Task: estimate the DFT-r2SCAN result for TiLu2O5 (space group C2/c).
Answer: conduction-band density-of-states effective mass 7.4 m₀, Nc at room temperature 5.1e+20 cm⁻³, E_CB2 − E_CB1 0.07 eV, effective mass of holes 3.5 m₀, hole DOS effective mass 5.5 m₀ and Nv at room temperature 3.3e+20 cm⁻³